Calculated properties

When Pd3Au4Cu (C2/m) is calculated with EAM (force field), the mean atomic volume is 15 Å3/atom.